Computed values

## Fr3 S3 Sc1 (space group C2/m, monoclinic)
r²SCAN+rVV10 results
distance between the nearest scandium and sulfur atoms: 2.40 Å
distance between the nearest francium and sulfur atoms: 3.44 Å

## MgSc2Te4 (space group Fd-3m)
r²SCAN with spin–orbit coupling results
spin-orbit split-off energy: 0.91 eV
valence-band spin splitting: 0.00 meV
k-linear spin-splitting coefficient of the valence band: 0.00 eV Å
spin splitting ΔCB: 0.00 meV
conduction-band spin-splitting coefficient α: 0.00 eV Å

## Al2 Cu4 Zr1 (space group P2_1/m, monoclinic)
r²SCAN results
distance between nearest copper atoms: 2.43 Å
distance between the nearest copper and aluminum atoms: 2.45 Å
distance between the nearest zirconium and copper atoms: 2.75 Å

## Au6 Ga1 Sb2 (space group C2/m, monoclinic)
r²SCAN results
electronic density of states at the Fermi level N(EF): 0.35 per eV per atom